Simulation summary

Within r2SCAN+rVV10, RuCsBr6 [R-3m, No. 166] is found to have a maximum magnetic moment on an individual atom of 1.83 Bohr magnetons, a magnetisation μ0M of 0.00 T and a min(E_non-FM) − EFM of -15 meV per magnetic atom. ThCe2BaO6 [P-3m1, No. 164] was studied in r2SCAN+U, where its enthalpy of formation equals -3.74 eV/atom.